Simulation summary

* tetragonal strontium stannate: rMS-RPBEl (remark: doubtful) hole conductivity effective mass (directional harmonic mean) 1.762 mₑ
* BiNbO4 [Cmc21]: DFT (r2SCAN) hole conductivity effective mass (directional harmonic mean) 1.475 mₑ
* hexagonal ClHOSr [P6₃mc]: mBEEF (remark: doubtful) hole conductivity effective mass (directional harmonic mean) 7.122 mₑ
* PbGeSi4N8 [I-4]: GFN1-xTB (tight binding) hole conductivity effective mass (directional harmonic mean) 1.930 mₑ, Hill shear modulus 77.99 GPa, VRH Young's modulus 201.4 GPa, elastic stiffness constant C11 238.2 GPa, elastic stiffness constant C12 128.6 GPa
* orthorhombic Au₂Ba₄BiP [Pmmm]: DFT (r2SCAN) (remark: doubtful) hole conductivity effective mass (directional harmonic mean) 0.174 mₑ
* triclinic C₇H₈O₂Te [P1̄], pressurized to 2 GPa: HISS+SOC (remark: doubtful) hole conductivity effective mass (directional harmonic mean) 1.581 mₑ
* orthorhombic BaLa₂MgO₅ [Immm]: rSCAN hole conductivity effective mass (directional harmonic mean) 2.067 mₑ
* trigonal Ge₂O₅Sc₂ [P3̄m1]: SG4 (remark: doubtful) hole conductivity effective mass (directional harmonic mean) 1.005 mₑ
* orthorhombic Br₂I₂Pt [Cmmm]: r2SCAN+D3(BJ) hole conductivity effective mass (directional harmonic mean) 0.961 mₑ
* ordered GeSe₀.₅Te₀.₅, sheet, ε_xx = +3%, other strain components zero, x ∥ shortest lattice vector: GLLB-SC (remark: doubtful) hole conductivity effective mass (directional harmonic mean) 0.188 mₑ
* rhombohedral ClF₆Na [R3̄m]: DFT-LDA hole conductivity effective mass (directional harmonic mean) 3.358 mₑ
* trigonal Ag₂C₂O₆Pb [P3̄]: r2SCAN+rVV10 (remark: doubtful) hole conductivity effective mass (directional harmonic mean) 3.409 mₑ